{"compound": "Cd₂Hg₅Te₇", "space_group": "R3m", "method": "PET-OMat-S (machine-learned potential)", "elastic constant C44 [GPa]": 13.14, "Poisson's ratio (Hill average)": 0.306, "longitudinal speed of sound in a polycrystal [km/s]": 2.829, "transverse speed of sound in a polycrystal [km/s]": 1.496, "elastic Debye temperature [K]": 149.6}
{"compound": "MnGaSi", "space_group": "I4/mmm", "system": "-1% biaxial strain in the (001) plane", "method": "HISS", "volume [Å³ per atom]": 12.7}
{"compound": "BeZnSi₂SbP₃", "space_group": "P1", "method": "r²SCAN", "longitudinal speed of sound in a polycrystal [km/s]": 6.659, "transverse speed of sound in a polycrystal [km/s]": 3.996, "elastic Debye temperature [K]": 488.3}
{"compound": "Na2AlGaS4", "space_group": "I-4", "method": "GGA-PBEsol", "energy of formation [eV per atom]": -1.09}
{"compound": "HfNi₂P₂", "space_group": "I4/mmm", "method": "MACE-MPA-0 (machine-learned potential)", "bulk modulus [GPa]": 188}
{"compound": "Cd₄SSe₂Te", "space_group": "I4̄2m", "method": "r2SCAN+SOC", "remark": "doubtful: it includes the strain energy of another functional's geometry", "energy of formation [eV per atom]": -0.72}
{"compound": "CSi₃", "space_group": "C2/m", "method": "HSE", "density of states within about 0.2 eV of the Fermi level [states/eV per atom]": 0.069}
{"compound": "Mo2GeSi3", "space_group": "Amm2", "method": "r²SCAN", "remark": "without LO-TO splitting", "top optical phonon [cm⁻¹]": 412}
{"compound": "Sr4PbSe5", "space_group": "I4/m", "method": "r²SCAN", "mean electronic relative permittivity": 5.947, "long-wavelength refractive index (mean over directions)": 2.439, "birefringence (extraordinary less ordinary index)": 0.207}
{"compound": "cubic antiperovskite Mg₃NSb", "system": "at 2 GPa", "method": "r²SCAN", "volume [Å³ per atom]": 16.0}
{"compound": "ZrCu2Ni2Ga", "space_group": "Imm2", "system": "-1% biaxial strain in the (001) plane", "method": "GGA-PBEsol", "density of states within about 0.2 eV of the Fermi level [states/eV per atom]": 0.706, "energy relative to the unstrained cell [meV/atom]": 1.662, "mean in-plane stress, positive in tension [GPa]": -2.058}
{"compound": "SrCa3Ag6Ga2", "space_group": "R3m", "method": "r2SCAN+SOC", "volume [Å³ per atom]": 21.9}